zinc-blende SiGe (space group F-43m), C on Si's site next to a vacancy of Si, an ordered alloy, charge -1, spin 1/2, about Cs symmetry, nucleus: Ge with 1 C at 2.09 Å and 2 Si at 2.50 to 2.51 Å, 3.53 Å from the atom with the most spin by DD-PBE0 on HSE06 geometries (remark: the ground state is unsure; may be spin-contaminated; rough, as it's sensitive to the k-mesh; the isotropic part lacks core polarization) => ⁷³Ge isotropic HF parameter a 45.8 MHz, ⁷³Ge anisotropic hf coupling A_aniso (A∥ = A_iso + 2A_aniso) 3.62 MHz